First-principles data

Formula & Symmetry & System & Theory & Remark & Isotropic ¹⁷⁷Hf hyperfine coupling a [MHz] & Axial ¹⁷⁷Hf hyperfine coupling b (A∥ = a + 2b) [MHz] \\
\hline
monoclinic hafnium oxide & P2$_{1}$/c & nickel-for-hafnium substitution, charge -1, spin 1/2, about C1 symmetry, nucleus: Hf with 7 O at 2.04 to 2.25 Å, 3.78 Å from the atom with the most spin & PBEsol on HSE06 geometries & hardly checked against measurements for such a metal; the ground state is unsure; the isotropic part lacks core polarization & -0.72 & -0.31 \\